r2SCAN meta-GGA predicts that CaCu2Zn4 (I4/mmm) has a smallest copper–copper separation d_min of 2.50 angstrom, a smallest zinc–zinc separation d_min of 2.50 angstrom and a closest Ca–Zn contact distance of 2.84 angstrom.
r2SCAN meta-GGA gives La3Ni8Cu (R3m, no. 160) a smallest nickel–nickel separation d_min of 2.46 angstrom, a closest Ni–Cu contact distance of 2.71 angstrom and a closest La–Ni contact distance of 2.78 angstrom.
r2SCAN meta-GGA gives Ti2Ga (P63/mmc, no. 194) a closest Ti–Ga contact distance of 2.61 angstrom and a smallest titanium–titanium separation d_min of 2.73 angstrom.
r2SCAN meta-GGA predicts that Mg2TiSnO6 (R3, no. 146) has a closest Ti–O contact distance of 1.90 angstrom, a closest Mg–O contact distance of 2.01 angstrom and a closest Sn–O contact distance of 2.01 angstrom.
r2SCAN meta-GGA gives Sc6FeCo (I4/mmm, no. 139) a closest Sc–Co contact distance of 2.73 angstrom, a closest Sc–Fe contact distance of 2.73 angstrom and a smallest scandium–scandium separation d_min of 2.97 angstrom.
r2SCAN meta-GGA gives Ag3Sn4 (C2/m, no. 12) a smallest silver–silver separation d_min of 2.77 angstrom and a closest Ag–Sn contact distance of 2.83 angstrom.
r2SCAN meta-GGA predicts that Co5Zn3 (Cmmm, no. 65) has a closest Co–Zn contact distance of 2.50 angstrom, a smallest cobalt–cobalt separation d_min of 2.51 angstrom and a smallest zinc–zinc separation d_min of 2.52 angstrom.
r2SCAN meta-GGA predicts that La3Mn2C6 (P63/m, no. 176) has a smallest carbon–carbon separation d_min of 1.35 angstrom, a closest Mn–C contact distance of 1.80 angstrom and a closest La–C contact distance of 2.60 angstrom.
r2SCAN meta-GGA gives V2NiRh3 (Cmmm, no. 65) a closest V–Rh contact distance of 2.57 angstrom and a closest Ni–Rh contact distance of 2.61 angstrom.
r2SCAN+U predicts that FrCr(CO3)2 (R-3, no. 148) has a closest C–O contact distance of 1.28 angstrom, a closest Cr–O contact distance of 1.99 angstrom and a closest Fr–O contact distance of 3.10 angstrom.
r2SCAN meta-GGA predicts that SrAc2H8 (Immm, no. 71) has a smallest hydrogen–hydrogen separation d_min of 2.42 angstrom, a closest Sr–H contact distance of 2.44 angstrom and a closest Ac–H contact distance of 2.50 angstrom.
r2SCAN meta-GGA gives CsCN3O6 (P21/c, no. 14) a closest N–O contact distance of 1.23 angstrom, a closest C–N contact distance of 1.39 angstrom and a closest Cs–O contact distance of 3.07 angstrom.